r2SCAN+D3(BJ)-ATM gives Li2NaO3 (#155) an atomic volume of 10 Å³/atom.
PET-MAD-S 1.6 (machine-learned potential) gives Al2B4As3Sb3 (P3m1) (on the lattice of Ga2B4As3Sb3) (remark: without LO-TO splitting) a top zone-centre optical mode of 654 1/cm.
HSE06 predicts that AuCuLu2 (#225) has an electronic density of states near the Fermi level (within about 0.2 eV) of 0.435 states/eV per atom and an average v_F of 6.221 10⁵ m/s.
r2SCAN gives FeRuTiGe (#216) (+1.5% [001] uniaxial strain) a wavenumber of the lowest-lying optical phonon at the Brillouin zone centre (negative if imaginary) of 216.3 1/cm.